Crystal & Symmetry & Functional & Elastic constant C$_{44}$ [GPa] & VRH Poisson's ratio & Polycrystalline longitudinal elastic wave velocity v$_l$ [km/s] & Speed of sound (shear waves, polycrystal) [km/s] & θ$_D$^el [K] \\
\hline
MgAg$_2$GeSe$_4$ & I$\bar{4}$, #82 & PET-MAD-S 1.6 (machine-learned potential) & 17.38 & 0.372 & 3.582 & 1.617 & 183.8 \\